DFT results

[r2SCAN+rVV10] bare Si(100), with buckled dimers (p(2×2)), band of the antisymmetric deformation of CH3 bonded to Si (mixed with the umbrella of CH3 bonded to N; 6 modes per cell) at the reacting site after the step SiMe3(NMe2) → SiMe3* + NMe2*, 1.2 nm² cell (remark: the product may have lower forms): intensity-weighted centroid of the harmonic frequencies = 1433 1/cm, vibrational wavenumber in the harmonic approximation with hydrogen exchanged for deuterium = 1034 1/cm
[GGA-PBEsol] (0001) surface of β-Si3N4 bearing 6.0 NH2 and 6.0 NH per square nanometer, band of the C-H stretch of CH3 bonded to N (the highest in wavenumber of 4 such; one mode per cell) at the reacting site after the step N-H* + Hf(NEtMe)4 → N-Hf(NEtMe)3* + HNEtMe, cell area 1.5 nm² (remark: such values missed their lab check in r2SCAN+rVV10; the product may have lower forms): harmonic wavenumber = 3037 1/cm
[r²SCAN] 4H-SiC, O_{i}-C_{Si} complex, 4H polytype, charge 0, C1 symmetry, local vibrational mode: the 3rd highest of 6, mostly of atoms other than the defect's O and C, in a phonon gap (remark: its lab check passed, but had no case like this): harmonic wavenumber = 702 1/cm
[GGA-PBEsol] hydroxylated (-111) surface of monoclinic HfO2 with 2.3 terminal OH/nm² and 2.3 bridging OH/nm², band of the skeletal bend at C bonded to C and three F (mixed with the skeletal bend at C bonded to C and two O; the highest in wavenumber of 4 such; one mode per cell) at the reacting site after the step OH* + CF3COOH → O2CCF3* + H2O, cell area 1.3 nm² (remark: such values missed their lab check in r2SCAN+rVV10; the product may have lower forms): harmonic wavenumber = 703 1/cm
[r2SCAN+rVV10] alpha-cristobalite SiO2 (101) surface carrying 4.9 × 10¹⁴ single silanols/cm², band of the Ru-C stretch of CH bonded to two C and Ru (mixed with the skeletal bend at Ru bonded to five C and two O; skeletal bend at CH bonded to two C and Ru; one mode per cell) at the reacting site after the step O-H* + Ru(EtCp)(dmpd) → O-Ru(EtCp)* + Hdmpd (dmpd = 2,4-dimethylpentadienyl), cell area 1.6 nm² (remark: such values missed their lab check in r2SCAN+rVV10; the product may have lower forms; less sure, as it couples to atoms that were held): harmonic wavenumber = 378 1/cm, vibrational wavenumber in the harmonic approximation with hydrogen exchanged for deuterium = 342 1/cm
[r2SCAN+rVV10] hydroxylated α-Al2O3(0001) (15.3 bridging OH/nm²), gain peak (mostly the antisymmetric C-H stretch of CH3 bonded to Si) in the infrared difference spectrum (after less before, reacting groups only, field normal to the surface, 20 cm-1 line width) of the step O-H* + SiMe3(NMe2) → O-SiMe3* + HNMe2, cell area 1.4 nm² (remark: such values missed their lab check in r2SCAN+rVV10; the product may have lower forms): harmonic wavenumber = 3079 1/cm
[r2SCAN+rVV10] clean (0001) surface of ruthenium, band of the antisymmetric N-H stretch of NH2 bonded to N and Ru (one mode per cell) at the reacting site after the step N2H4 → NHNH2* + H* (N2H4 dissociates at a bond to H), cell area 1.0 nm² (remark: such values missed their lab check in r2SCAN+rVV10; the product may have lower forms): harmonic wavenumber = 3445 1/cm, anharmonic wavenumber estimated from a Morse potential = 3273 1/cm, vibrational wavenumber in the harmonic approximation with hydrogen exchanged for deuterium = 2547 1/cm